r2SCAN predicts that Ba₂Cu₂AsSbF₂ (P4mm) ((001) in-plane biaxial strain of +1.2%) has an out-of-plane strain normal to (001) of -1.694 %.

r2SCAN gives TaNi4Al5 (P4/mmm) (+0.5% biaxial strain in the (001) plane) an out-of-plane strain normal to (001) of -0.599 %.

r2SCAN predicts that Tl₂MnSnTe₄ (I4̄2m) ((001) in-plane biaxial strain of +1%) has an out-of-plane strain normal to (001) of -0.542 %.

HSE06 predicts that Na2SiMoN4 (I-4) (+1.5% biaxial strain in the (001) plane) has an out-of-plane strain normal to (001) of -1.586 %.

PBEsol gives MnFeCo₃Ni₃ (P4mm) ((001) in-plane biaxial strain of +3.6%) an out-of-plane strain normal to (001) of -4.067 %.

r2SCAN predicts that UWN₄ (P4/mmm) ((001) in-plane biaxial strain of +0.5%) has an out-of-plane strain normal to (001) of -0.238 %.

PBEsol gives CoPd₂Zn (P4mm) ((001) in-plane biaxial strain of +1.5%) an out-of-plane strain normal to (001) of -2.465 %.

r2SCAN predicts that W₂Fe₆SiGe₃ (I4mm) ((001) in-plane biaxial strain of +1.2%) has an out-of-plane strain normal to (001) of -1.032 %.

r2SCAN gives WPd2Pt (I4/mmm) (+1.5% biaxial strain in the (001) plane) an out-of-plane strain normal to (001) of -1.659 %.

HSE06 predicts that Hf₂FePtSb₂ (I4̄2d) ((001) in-plane biaxial strain of -1.2%) has an out-of-plane strain normal to (001) of 0.916 %.

r2SCAN predicts that Sr₂Pd₄As₃ (I4̄m2) ((001) in-plane biaxial strain of -1%) has an out-of-plane strain normal to (001) of 1.013 %.

r2SCAN gives BaCaCuZn₄Ge₃ (P4̄m2) ((001) in-plane biaxial strain of -1.5%) an out-of-plane strain normal to (001) of 1.401 %.

r2SCAN predicts that Pd3Ag2 (P4/mmm) (+1% biaxial strain in the (001) plane) has an out-of-plane strain normal to (001) of -1.472 %.

r2SCAN gives Mn2Ga5 (P4/mbm) (-4.5% biaxial strain in the (001) plane) an out-of-plane strain normal to (001) of 2.152 %.

PBEsol gives FeIr₄In₃ (P4/mmm) ((001) in-plane biaxial strain of -1.2%) an out-of-plane strain normal to (001) of 1.648 %.

r2SCAN gives CaAuGa6 (P4/mmm) (+1.5% biaxial strain in the (001) plane) an out-of-plane strain normal to (001) of -1.794 %.